{"formula": "Si(100)-(2×1), with one H on each dimer atom, then modified (H replaced by F: 3.4 per nm²)", "case": "recoil ejection of F from the surface, kick along the outward normal to the F atom, which has 1 F-Si bond to the surface and is outermost, 1.18 nm² cell at 0 K", "xc": "r2SCAN", "remark": "this method missed its lab check on differences between elements' cohesive energies", "energy required to fully detach neutral F without re-optimisation of any atomic positions [eV]": 5.80}